Within PET-OMat-S (machine-learned potential), Pb3CdSn2TeSe5 in Cmmm (remark: doubtful: the cell and its end members may not have kept one structure) is found to have an enthalpy of mixing ΔH_mix from the Cmmm end members Pb₃CdSn₂Te₆ and Pb₃CdSn₂Se₆ of 10.44 meV/atom.